{"formula": "GeV2S7", "sg": "P-1", "xc": "r²SCAN+rVV10", "maximum on-site magnetic moment [μB]": 1.04, "volume magnetization μ_0M [T]": 0.00, "E(lowest non-FM order) − E(FM) [meV per magnetic atom]": -10}
{"formula": "V2Fe3CoO10", "sg": "C2", "xc": "r²SCAN+U", "maximum on-site magnetic moment [μB]": 3.96, "volume magnetization μ_0M [T]": 0.00, "E(lowest non-FM order) − E(FM) [meV per magnetic atom]": -75}
{"formula": "SnCoFe2", "sg": "Cmcm", "xc": "r2SCAN meta-GGA", "maximum on-site magnetic moment [μB]": 2.88, "volume magnetization μ_0M [T]": 1.53, "absolute value of the spin polarization at E_F [%]": 29, "E(lowest non-FM order) − E(FM) [meV per magnetic atom]": 36}
{"formula": "TaAuSe", "sg": "P2/m", "xc": "r²SCAN+rVV10", "maximum on-site magnetic moment [μB]": 0.61, "volume magnetization μ_0M [T]": 0.00, "absolute value of the spin polarization at E_F [%]": 0.00, "E(lowest non-FM order) − E(FM) [meV per magnetic atom]": -49}
{"formula": "TiGa2O4Se", "sg": "Pbcm", "xc": "r²SCAN+U+rVV10", "maximum on-site magnetic moment [μB]": 0.34, "volume magnetization μ_0M [T]": 0.00, "absolute value of the spin polarization at E_F [%]": 0.00, "E(lowest non-FM order) − E(FM) [meV per magnetic atom]": -20}
{"formula": "CrMgC", "sg": "Pbcm", "xc": "r2SCAN meta-GGA", "maximum on-site magnetic moment [μB]": 1.28, "volume magnetization μ_0M [T]": 0.00, "absolute value of the spin polarization at E_F [%]": 0.00, "E(lowest non-FM order) − E(FM) [meV per magnetic atom]": -6}
{"formula": "Ru3Al4O12", "sg": "P2_1/c", "xc": "r2SCAN meta-GGA", "maximum on-site magnetic moment [μB]": 0.87, "volume magnetization μ_0M [T]": 0.00, "absolute value of the spin polarization at E_F [%]": 0.00}
{"formula": "VRuAs", "sg": "P-62m", "xc": "DFT (PBEsol)", "maximum on-site magnetic moment [μB]": 1.28, "volume magnetization μ_0M [T]": 0.00, "absolute value of the spin polarization at E_F [%]": 0.00, "E(lowest non-FM order) − E(FM) [meV per magnetic atom]": -15}